{"formula": "SiB3(110) [Imma]/Cu3PSe4(010) [Pmn2_1] interface", "xc": "r2SCAN+rVV10", "ideal work of separation (W_sep) [J m⁻²]": 1.33, "closest atomic contact across the interface [Å]": 2.00, "interface dipole [eV]": -0.489}
{"formula": "N-terminated MoN(11−20) (δ-MoN type) with a Fe(110) overlayer", "xc": "r2SCAN+rVV10", "separation work [J m⁻²]": 2.80, "work of adhesion (capped at twice the metal surface energy) [J m⁻²]": 2.80, "contact angle (CA) [degrees]": 90.8, "interfacial separation [Å]": 0.913}
{"formula": "BiVO4(010) [C2/c]/SrO(100) [Fm-3m] interface", "xc": "r2SCAN+rVV10", "ideal work of separation (W_sep) [J m⁻²]": 0.935, "closest atomic contact across the interface [Å]": 2.37, "interface dipole [eV]": 3.12}
{"formula": "AlN(11-20) [P6_3mc]/CdP2(010) [Pna2_1] interface, lattice match 3", "xc": "r2SCAN+rVV10", "ideal work of separation (W_sep) [J m⁻²]": 0.695, "closest atomic contact across the interface [Å]": 2.39, "interface dipole [eV]": -0.147}